| formula | symmetry | functional | density [g/cm³] |
|---|---|---|---|
| Sr2MnTaO6 | I4/mmm | r²SCAN+U | 6.69 |